β-Si3N4(0001), surface coverage 6.0 NH2 nm⁻² and 6.0 NH nm⁻², reaction N-H* + SiH2Cl2 → N-SiH2Cl* + HCl (first ligand exchange), 1.50 nm² cell; RPBE//r2SCAN+rVV10 (remark: r2SCAN+rVV10 missed its lab check on barriers; the saddle may be that of another motion); forward reaction barrier from the adsorbed state: 0.39 eV; apparent activation energy (TS relative to the separated reactants): 0.86 eV; reverse barrier from the adsorbed products: 0.38 eV; energetic span of the reaction path, desorption included (largest rise from any state to a later one): 0.86 eV
anatase TiO2 co-doped with 4 In and 4 Ta on Ti sites per 8 formula units, lowest arrangement found, stress-free; PBEsol (remark: the same calculation in r2SCAN+rVV10 missed its lab check; these methods wrongly put other TiO2 phases below rutile); relative phase energy E − E(rutile): -2.0 meV per formula unit